{"compound": "gas-phase reaction InMe2(NHiPr) → InMe2(NH2) + propene", "method": "ωB97M-V//PBE0-D3(BJ)", "remark": "not checked against measurements", "reaction enthalpy at 298 K [kJ/mol]": 63.0, "Gibbs energy of reaction at 298 K and 1 bar [kJ/mol]": 9, "Gibbs energy of reaction at 500 K and 1 bar [kJ/mol]": -30, "Gibbs energy of reaction at 700 K and 1 bar [kJ/mol]": -69}